First-principles data

Crystal  Space group  System  Theory  Remark  Result
Hf<sub>5</sub>N<sub>6</sub>Sc (131)  C2/m  -  r2SCAN meta-GGA  -  surface energy 1.67 J m-2
AlAuTi  P6<sub>3</sub>/mmc  -  r2SCAN+DMFT at 600 K with a fixed double counting  -  proportion of states on the magnetic ions at the poorer edge of the DMFT band gap, defined as 0 if the gap is absent or set by a broad band 0.00 %
NiPd<sub>4</sub>  I4/mmm  -  r2SCAN meta-GGA  the magnetic order is undecided  site magnetic moment (max.) 1.11 μ_B; saturation magnetization 0.36 T; magnitude of the spin polarization at the Fermi level 63 %; energy of the lowest non-ferromagnetic order relative to the ferromagnetic state 17 meV per magnetic atom
kyawthuite (BiO<sub>4</sub>Sb)  C2/c  -  AFQMC on cohesion (with the RPA's size correction)  -  atomisation energy per atom calculated with AFQMC 4.23 eV/atom; correlation fraction of the cohesive energy (E<sub>coh</sub>^corr/E<sub>coh</sub>) 58.9 %
AsCdP  Pna2<sub>1</sub>  -  HSE06 hybrid DFT  -  calculated E<sub>g</sub>^dir 1.90 eV; calculated band gap with SOC 1.84 eV; mass density 4.76 g/cm^3; formation energy with respect to competing phases 24 meV per atom
anti-bixbyite Mg<sub>3</sub>P<sub>2</sub>  -  -  diffusion Monte Carlo on cohesion (with LDA's fixed nodes, against r2SCAN)  -  DMC correction to E<sub>coh</sub> -0.11 eV/atom
MnCo  P4/mmm  -  revTPSS  -  mass density 8.89 g/cm^3; total density of states (TDOS) at E<sub>F</sub> 0.57 per eV per atom
Au<sub>3</sub>NiSc<sub>4</sub> (214)  P4/mmm  spin polarization neglected  r2SCAN meta-GGA  -  surface energy 1.33 J m-2
C<sub>4</sub>NbZr<sub>3</sub>  R-3m  -  r2SCAN meta-GGA  -  formation energy per atom -0.92 eV/atom
Ca4NH5  Immm  -  AFQMC on cohesion (against r2SCAN+rVV10)  -  AFQMC correction to the cohesive energy -0.22 eV/atom
half-Heusler HfIrBi  F-43m  -  r2SCAN+rVV10  -  magnetic moment 0.00 μB per atom
CuGd<sub>3</sub>O<sub>6</sub>  R-3  -  r2SCAN+U  -  G 47 GPa; tensile modulus 125 GPa